| crystal | symmetry | system | functional | remark | result |
|---|---|---|---|---|---|
| SiH$_2$ adsorbate on a fluorinated α-Al$_2$O$_3$(0001) slab, 15.3 bridging F atoms/nm² | - | molecular adsorption, coverage 0.73 nm⁻² | r2SCAN+rVV10 | at best metastable, as a reacted form is lower in r2SCAN+rVV10 | slab deformation energy 0.03 eV; adsorbate deformation energy 0.00 eV; interaction energy of the deformed adsorbate and surface -0.35 eV; change in nonlocal dispersion energy on adsorption -0.14 eV; change in zero-point energy upon adsorption 0.08 eV; highest adsorbate harmonic frequency 2043 cm^-1 |
| amorphous InGaZnO4 (cooled at 3 K/ps) | - | O atom (bonded to 1 In and 2 Ga; 2.87 Å from the defect) at an O vacancy holding one H (charge +1; as H on metal; the missing O was bonded to 1 In, 1 Ga and 1 Zn; nearest metals In at 1.7 Å, Ga at 2.1 Å, Zn at 2.2 Å, Zn at 2.8 Å and Ga at 3.0 Å) | HSE06 on r2SCAN geometries | such values missed their lab check; a learned potential made the glass | electric quadrupole coupling constant C_Q of the O-17 nucleus 3.83 MHz |
| surface reaction CHCCCH$_2$CHC_ads → CCHCH$_2$CC_ads + CH_ads over Ir(111) | - | - | optB88-vdW//rev-vdW-DF2 | not checked against measurements | ΔE$_r$ (each adsorbed species calculated separately) -0.11 eV |
| 4H-SiC | P63mc | Cl on C's site next to a vacancy of Si, 4H polytype, charge -1, on the Si site with 4 C at 1.88 to 1.89 Å and the C site with 4 Si at 1.88 to 1.90 Å, atom: C with 3 Si at 1.78 to 1.79 Å, 2.1 Å from the defect | r2SCAN ΔSCF | such values missed their lab check | C 1s BE shift referenced to the same crystallographic site in the pristine host -2.27 eV; C 1s binding energy minus its site-averaged value in the defect-free lattice -2.29 eV; initial-state component of the carbon 1s XPS chemical shift, referenced to the same crystallographic site in the defect-free host -2.06 eV; screening contribution to the C 1s binding-energy shift with respect to the corresponding site in the pristine crystal -0.21 eV |
| elementary step SiCl$_3$* → SiCl$_2$* + Cl* on Si-terminated MoSi$_2$(10-11) (hexagonal phase) | - | - | harmonic transition-state theory on rev-vdW-DF2 | this method missed its lab check on barriers; the saddle is mainly another motion than the bond's breaking | base-10 logarithm of the forward reaction rate constant in s⁻¹ at 200 °C 8.9; base-10 logarithm of the forward reaction rate constant in s⁻¹ at 300 °C 9.5; base-10 logarithm of the forward reaction rate constant in s⁻¹ at 400 °C 10.0; log10 of the reverse rate constant in s⁻¹ at 300 °C, per site at unit coverages 2.3 |
| Mn at a (11-22)[1-100] STGB in hcp Ru | - | replacing Ru, 1.06 solute atoms per nm² | r2SCAN + Landauer transport | this method missed its lab check on pure metals' clean boundaries; the functionals differ widely on the added resistance; what a magnetic solute adds depends strongly on the functional; may not be converged | spin-up resistance-area product 0.870 fΩ m²; specific resistance of the spin-down channel 0.934 fΩ m² |
| monoclinic HfO$_2$ | P2$_1$/c | Au interstitial defect ($\mathrm{Au_{i}}$), charge +3, atom: O with 1 Au at 1.99 Å and 3 Hf at 2.17 to 2.28 Å, 2.0 Å from the defect | HSE06 ΔSCF on r2SCAN geometries | such values missed their lab check | O 1s BE shift referenced to the same crystallographic site in the pristine host 1.94 eV; O 1s binding energy minus its site-averaged value in the defect-free lattice 1.68 eV |
| a-InGaZnO (In:Ga:Zn = 5:1:6) | - | In atom (with a share of the trapped electrons; neighbours O at 2.10, 2.10 and 2.13 Å; nearest metal In at 2.86 Å; 1.85 Å from the defect) at an O vacancy (charge 0; the missing O was bonded to 2 In and 2 Zn; nearest metals Zn at 1.7 Å, In at 1.8 Å, In at 2.0 Å, Zn at 2.4 Å and Zn at 3.1 Å) | r2SCAN ΔSCF | not checked against measurements; a learned potential made the glass | In 3d chemical shift in binding energy, referenced to the average of all In sites in the defect-free film -0.03 eV |
| Ge(100)-(2×1), with one H on each dimer atom | - | reaction Ge-H* + HfCl4 → Ge-Cl* + HfHCl3 (ligand's swap with surface hydrogen), 1.28 nm² cell | transition-state theory on ωB97M-V//r2SCAN+rVV10 | not checked against measurements; the products lie above the transition state | decadic logarithm of the rate per available site in 1/s, from the gas phase over the barrier, at 1 Torr and 100 °C -9.2; decadic logarithm of the rate per available site in 1/s, from the gas phase over the barrier, at 1 Torr and 200 °C -7.1; decadic logarithm of the rate per available site in 1/s, from the gas phase over the barrier, at 1 Torr and 300 °C -5.7; decadic logarithm of the rate per available site in 1/s, from the gas phase over the barrier, at 1 Torr and 400 °C -4.7; base-10 logarithm of the rate constant (s⁻¹) at 100 °C, with the adsorbed state as the initial state -5.9; base-10 logarithm of the rate constant (s⁻¹) at 200 °C, with the adsorbed state as the initial state -2.1 |
| single N-for-O substitution in an amorphous oxide with cation composition In:Ga:Zn = 3:1:1 | - | O site, d(O–Zn) = 2.00, 2.06 Å and d(O–In) = 2.12, 2.21 Å in the pristine structure | HSE | a learned potential made the glass; not checked against measurements, and a related check on crystals missed; one site in one model | (+/−) charge transition level above the VBM 1.56 eV |
| HfOs2 | P63/mmc | r2SCAN structure | r2SCAN + SOC + Boltzmann transport with a constant relaxation time | the same calculation in r2SCAN missed its lab check on Hall coefficients for a constant mean free path | normal Hall coefficient at 295 K (low field along a, negative for n-type conduction) 0.680 ×10⁻¹⁰ m³/C; low-field ordinary R$_H$ (295 K, H ∥ c) -6.63 ×10⁻¹⁰ m³/C; low-field ordinary Hall constant at 295 K, averaged over field directions (positive if hole-like) -1.75 ×10⁻¹⁰ m³/C |
| amorphous Si$_3$N$_4$ with surface densities of 4.3 NH$_2$ and 4.3 NH per nm² | - | reaction N-H* + Ru(EtCp)(NC4H4) → N-Ru(EtCp)* + pyrrole (Ru(EtCp)(NC4H4) = (ethylcyclopentadienyl)(pyrrolyl)ruthenium) at a full inhibitor layer of acetylacetone (enol) (bound by Hacac + NH2* → C5H7O2* + NH3; 3.4 per nm²), less one molecule per cell,, 1.16 nm² supercell | rev-vdW-DF2//r2SCAN+rVV10 | not checked against measurements; its edge-sharing tetrahedra may be unusually reactive; one patch of a glass that a learned potential made; the slab has a lower form | apparent barrier (transition state vs. separated reactants) 1.70 eV; barrier height measured from the adsorbed state 2.42 eV; inhibitor-induced shift in transition-state energy (inhibited minus uninhibited surface, each at its best site) 1.40 eV; reaction energy before product desorption, relative to the separated reactants 1.28 eV; E(separated products) − E(separated reactants) 1.91 eV |